DFT results

| crystal | space group | theory | result |
|---|---|---|---|
| Sc5RhPt2 | Pbam, #55 | DFT (r2SCAN) | resistivity–mean free path product along the worst axis 28.9 ×10⁻¹⁶ Ω m² |
| Sc3MnAl3Sn2 | P-62m | DFT (r2SCAN) | ΔEf -0.50 eV per atom |
| Ba2Mg12In5 | R-3m | DFT (r2SCAN) | optical reflectivity R at 450 nm 74 %; optical reflectivity R at 550 nm 74 %; optical reflectivity R at 633 nm 74 %; optical reflectivity R at 650 nm 74 % |
| CsEuHgSe3 | Cmcm | hybrid DFT (HSE06) | computed Eg^dir 0.64 eV |
| TlScSnCl6 | P312, #149 | r²SCAN+rVV10 | shortest Sc–Cl distance 2.50 Å; shortest Sn–Cl distance 2.82 Å; shortest Tl–Cl distance 3.15 Å |
| Zr2NiSi | P21/m, #11 | DFT (r2SCAN) | σ_abs/V for a small spherical nanoparticle in water at λ = 400–700 nm 18 μm²/μm³; σ_abs/V for a small spherical nanoparticle in water at λ = 700–1350 nm 6.3 μm²/μm³ |
| Rb4RhTeCl12 | P4/mmm | r²SCAN+rVV10 | V/N 27.3 Å^3/atom |
| Na3Gd(PO4)2 | P-1 | DFT (r2SCAN) | energy above the hull (EAH) 0.0 meV atom⁻¹; atomisation energy per atom 5.39 eV per atom; density ρ 4.08 g/cm^3 |
| LaMgZnGa2 | I-4m2, #119 | DFT (r2SCAN) | resistivity–mean free path product along the worst axis 25.3 ×10⁻¹⁶ Ω m² |
| CePt5 | P6/mmm, #191 | DFT (r2SCAN) | ΔEf -0.79 eV per atom |
| Sr2AlHO3 | I4mm, #107 | r²SCAN shifted to the HSE06 gap | energy at which direct absorption first reaches 1 per micrometre 5.94 eV; computed onset–gap separation (E_onset − E_gap) 0.70 eV; energy at which direct absorption first reaches 10 per micrometre 6.28 eV; direct contribution to the absorption coefficient at 589 nm 0.00 per μm; ideal solar cell efficiency for a 0.5 μm thick absorber with direct absorption only 0.0 % |
| MgIrCl6 | C2, #5 | r²SCAN+rVV10 | fractional change in magnetic moment per fractional change in volume 0.03; bulk modulus (K) 20.7 GPa |
| Ba2V2O7 | C2/m, #12 | DFT (r2SCAN) | n-type DOS effective mass 7.3 m0; conduction band effective density of states Nc at 300 K 5e+20 per cm³; energy of the next conduction band above the lowest one 0.00 eV; hole effective mass mh* 4.4 m0; hole density-of-states effective mass 4.7 m0; effective density of states for holes at T = 300 K 2.6e+20 per cm³ |
| Fr2YbAgBr6 | Fm-3m | r²SCAN+rVV10 | mean Bader charge on francium atoms 0.87 e; mean Bader charge on silver atoms 0.60 e; mean Bader charge on ytterbium atoms 1.88 e; mean Bader charge on bromine atoms -0.70 e |
| Tl2UGeSe4 | P2/m, #10 | r²SCAN+rVV10 | maximum local spin magnetic moment μ_spin within a sphere 2.00 μ_B |
| PdTe | R3m, #160 | DFT (r2SCAN) | incompressibility 89 GPa |